With the relaxation of a second structure type (r2SCAN), we obtain for chalcopyrite ZnSnAs2 (I-42d, #122) a DFT band gap change on transformation to the α-NaFeO2-type structure of -0.33 eV and a V(α-NaFeO2 type)/V(original phase) − 1 of -18.1 %.

With the relaxation of a second structure type (r2SCAN), we obtain for Zn2OS (I-42d, #122) a DFT band gap change on transformation to the α-NaFeO2-type structure of -1.72 eV and a V(α-NaFeO2 type)/V(original phase) − 1 of -15.7 %.

Calculations on ordered chalcopyrite ZnSnP2 with the relaxation of a second structure type (r2SCAN) yield a DFT band gap change on transformation to the α-NaFeO2-type structure of -1.25 eV and a V(α-NaFeO2 type)/V(original phase) − 1 of -17.9 %.

With the relaxation of a second structure type (r2SCAN), we obtain for MgGeAs2 (I-42d, #122) a DFT band gap change on transformation to the α-NaFeO2-type structure of -1.22 eV and a V(α-NaFeO2 type)/V(original phase) − 1 of -19.2 %.